{"formula": "Si", "sg": "Fd-3m", "case": "in tension along [210], other stresses relaxed", "xc": "r²SCAN", "remark": "this method missed its lab check", "tensile σ_ideal (first true-stress peak) [GPa]": 21.9, "normalised ideal strength σid/E": 0.138}